DFT results

compound	space group	system	experiment	functional	result
sulfoapatite Ba10P6O24S	-	-	-	r²SCAN	root-mean-square displacement of barium along the c axis at 298 K 0.090 Å; rms vibrational amplitude of barium in a direction perpendicular to c at 298 K 0.107 Å; root-mean-square displacement of phosphorus along the c axis at 298 K 0.084 Å; rms vibrational amplitude of phosphorus in a direction perpendicular to c at 298 K 0.087 Å; root-mean-square displacement of oxygen along the c axis at 298 K 0.121 Å; rms vibrational amplitude of oxygen in a direction perpendicular to c at 298 K 0.131 Å
BaCN2	No. 167	-	BaCN2 (orthorhombic, Pn21a or Pnma): density = 3.11 g/cm³ (single crystal, X-ray density, X-ray diffraction)	r²SCAN	energy above the convex hull 53 meV/atom; E_coh 5.70 eV/atom; density ρ 3.68 g/cm^3
MgAgAs-type SnAuHo	-	-	-	HSE	intrinsic carrier density at 300 K 5.5e+17 cm⁻³; intrinsic carrier density at 600 K 1.1e+19 cm⁻³; intrinsic carrier density at 900 K 3.6e+19 cm⁻³
SnMg2SiAs4	No. 82	at 300 K	-	r2SCAN+rVV10	phonon thermal conductivity (κph) 13 W/(m K); isotope-pure lattice thermal conductivity (LTC) 14 W/(m K); lattice thermal conductivity κL for 100 nm grains 5.1 W/(m K); lattice heat diffusivity 9.0 mm²/s; CV 1.49 MJ/(m³ K); specific-heat-weighted anharmonic phonon linewidth in percent of frequency 0.66